Task: estimate the rev-vdW-DF2 result for AlZnCuO3 [P3m1].
Answer: density of states N(E) averaged over approximately EF ± 0.2 eV 0.527 states/eV per atom

Task: estimate the rVV10 result for Hf2Se3 [R-3].
Answer: density of states N(E) averaged over approximately EF ± 0.2 eV 0.401 states/eV per atom